Calculated properties

When Ir_Al in Al7BN8 in Cm, monoclinic (an ordered alloy, on the 4b site with 4 N neighbours at a mean 1.90 Å) is calculated with r²SCAN with HSE06 band edges, the q_max (stable charge states) is 3 e and the lowest stable net charge is -4 e.
When thermal ALD of NiAl on Al-terminated NiAl(100) from Ni(tmeda)Cl2, then Al(CH3)2Cl, then H2 (doses: 10 Pa for 2 s then 100 Pa for 10 s then 100 Pa for 10 s, with 5 s purges, tmeda: tetramethylethylenediamine) is calculated with a mean-field microkinetic model on r²SCAN+rVV10//rev-vdW-DF2 (worse than guessing on published processes) (remark: this model missed its lab check; growth from the precursor alone may be false; the precursor already loosens a ligand as it lands; the model has no sink for the precursor's carbon, so any that stays limits growth; the precursor may be bound too weakly, as this method favours another spin; saturation is unsure, as dense layers rebuild the surface; no growth of NiAl, with solid C favoured; that may be false, as this functional puts deposition too far uphill), the net per-cycle Al growth at 100 °C is 0.0089 atoms/nm², the net per-cycle Ni growth at 100 °C is 0.0085 atoms/nm², the net per-cycle Al growth at 200 °C is 0.061 atoms/nm² and the net per-cycle Ni growth at 200 °C is 0.060 atoms/nm².
When the reaction N-H* + W(NtBu)2(NMe2)2 → N-W(NtBu)(NHtBu)(NMe2)2* (addition across a double bond) on (0001)-oriented beta-Si3N4 with surface concentrations of 6.0 NH2/nm2 and 6.0 NH/nm2 (1.50 nm² cell) is calculated with r²SCAN+rVV10 (remark: charges from the smooth valence density), the summed Bader charge of the atoms from the gas phase at the TS is 0.03 e and the net Bader charge on the gas-derived atoms with the products adsorbed is 0.06 e.
When the reaction CuCl(PMe3)* + H* (on O) → Cu vacancy holding 1 H + CuCl(PMe3)(g) at a top Cu atom (originally bonded to 1 O) on bare (111) facet of Cu2O (1.24 nm² cell) is calculated with HSE06-D3(BJ)//r²SCAN+rVV10 (remark: not checked against measurements; a state may be metastable; its electronic state is in doubt), the desorption energy (E_des) of the etch product is 3.14 eV.
We ran r²SCAN + T-matrix on Sn_C in diamond (C) (neutral) (remark: not checked against measurements) and found that its lowest resonant phonon-scattering frequency, sharp or broad, from the scattering phase shifts is 6.5 THz.
We ran r²SCAN+rVV10 on monoclinic Hf0.5Zr0.5O2, space group P21/c (clamped to the polar phase's (011) plane at +1% biaxial strain, in its own lowest orientation, one quasi-random Hf16Zr16O64 cell) (remark: not checked against measurements) and found that its energy relative to the polar orthorhombic Pca2_1 film is 74.1 meV per formula unit.
We ran optB86b-vdW on r²SCAN geometries on dissolved Mg in V2N in P-31m (rich limits set by the pure elements or spontaneous vacancies, ignoring other compounds) (remark: not checked against measurements) and found that its activation energy for interstitial diffusion at equilibrium under V-rich conditions, referenced to the most stable site is 5.76 eV and its activation energy for interstitial diffusion at equilibrium under N-rich conditions, referenced to the most stable site is 7.41 eV.
When Nb_Si in 4H-SiC in P6_3mc, hexagonal (4H polytype, charge 0, spin 1/2, on the quasi-cubic site of Si, about C1 symmetry, nucleus: Nb with 4 C at 2.02 to 2.12 Å, part of the defect and with the most spin) is calculated with PBEsol on HSE06 geometries (remark: transition-metal guests' couplings missed their lab check; not fully relaxed; much of the isotropic part may be the PAW potential's error; the PAW potential put a test molecule's isotropic part far off; the orbital term is left out, and may be large), the A_iso(⁹³Nb) is -60.3 MHz.
When S_N–Ca_Ga in gallium nitride GaN (charge +1, spin 1/2, about Cs symmetry, nucleus: Ga with 4 N at 1.93 to 1.95 Å, 3.34 Å from the atom with the most spin) is calculated with HSE06 hybrid DFT (remark: the isotropic part lacks core polarization), the gallium-69 hyperfine parameter along the principal axis of weakest coupling is -9.16 MHz, the ⁶⁹Ga A-tensor eigenvalue of intermediate magnitude is -10.5 MHz and the ⁶⁹Ga A-tensor eigenvalue of largest magnitude is -11.0 MHz.
When the recoil ejection of S from the surface of GaAs(100)-(2×2), ending in As-S pairs (kick along the outward normal to the S atom, which has 2 S-Ga and 1 S-As bonds to the surface and lies 0.35 Å below the highest atom, 1.28 nm² cell at 0 K) is calculated with HSE06 on r²SCAN geometries (remark: not checked against measurements), the unrelaxed removal energy of neutral S (all atoms fixed) is 5.91 eV.
When a Ga atom (bonded to 5 O; 3.76 Å from the defect) at an O vacancy (charge +2; the missing O was bonded to 4 Zn; nearest metals Zn at 1.9 Å, Zn at 2.1 Å, Zn at 2.4 Å, Zn at 3.0 Å and Zn at 3.3 Å) in amorphous GaZnO_x (Ga/Zn = 1/2) is calculated with LAK on r²SCAN geometries (remark: such values missed their lab check; a learned potential made the glass), the C_Q (e²qQ/h) of ⁷¹Ga is 21.2 MHz.
When an In atom (bonded to 5 O at 2.02 to 2.42 Å) in a-In–Ga–Zn–O with cation ratio In:Ga:Zn = 2:1:2 (defect-free, quenched sample 7) is calculated with r²SCAN with semicore states (remark: such values missed their lab check, which had only other elements; a learned potential made the glass), the ¹¹⁵In quadrupolar coupling constant C_Q is 344 MHz.
We ran LC-ωPBE-D3(BJ)/SMD//B3LYP-D4 on Si-Ge bond breaking by NH2O⁻(aq) in SiGe modeled as a SiH2(GeH3)-GeH3 cluster (3 further explicit waters, etchant at 1 mol/L, associative path) (remark: this method missed its lab check; the change with temperature is unreliable; ωB97M-V's barriers for Ge and SiGe are far above those from measured etch rates) and found that its log10 of the pseudo-first-order Eyring rate constant per bond in s⁻¹ at 80 °C and 1 mol/L etchant is 4.4.
We ran rev-vdW-DF2 on *HCOOH → *HCOO + *H on N(CH3)2*-precovered Mo(110), 2.7 N(CH3)2* nm⁻² (1.12 nm² cell) and found that its stretched O-H bond length in the TS geometry (bond breaking) is 1.25 angstrom, its ν_imag of the transition state (magnitude, slab frozen) is 1279 cm-1, its q_Bader(ads) at the TS is -1.22 e and its change in forward activation energy on including zero-point energy is -0.18 eV.
We ran rev-vdW-DF2 on an ordered monolayer of the phosphonic acid C6H2F5O3P (R-PO(OH)2 → RPO3H* + H*, R = pentafluorophenyl, H* on a surface anion) on bare monoclinic HfO2(001) (3.79 molecules per nm², 2 per cell) (remark: this kind of calculation missed its lab check; such changes were mostly too negative; the surface may rebuild to a lower form; protons moved, so the layer isn't quite the equation's product; includes a rearrangement of the surface) and found that its coating-induced vacuum level shift without band bending is -0.54 eV.
We ran r²SCAN-D4/SMD//B3LYP-D4 on Zr–O bond cleavage in Zr(OH)F2-OZr(OH)3 (a cluster model of ZrO2) by HCl in aqueous solution (3 further explicit waters, etchant at 1 mol/L, its parts already together, a path on which the metal first binds the new group) (remark: this method missed its lab check; includes the metal's uptake of water; the metal may hold too few waters; forms with a further bridge, which can be much lower, were left out) and found that its Gibbs free energy of the reactant complex relative to the separated reactants at 25 °C is -95.1 kJ/mol, its Gibbs energy of activation Δ‡G for TS1 measured from the isolated reactants (formation of the Zr-Cl bond, 25 °C) is -76.2 kJ/mol, its G(intermediate) − G(separated reactants) at 25 °C (bond intact, new non-aqua ligand on the metal) is -115.2 kJ/mol, its G(TS2) − G(separated reactants) for the Zr–O bond-breaking step at 25 °C is -67.3 kJ/mol and its Gibbs free energy of the product complex relative to the separated reactants at 25 °C is -82.4 kJ/mol.